Simulation summary

Ca$_4$MgO$_5$ (space group No. 166) was studied in r²SCAN+U, where its total magnetic moment per atom equals 0.00 μB per atom.
Sc4PtSi4 (space group C2/m) was studied in DFT-r2SCAN (remark: the magnetic order is undecided), where its total magnetic moment per atom equals 0.04 μB per atom.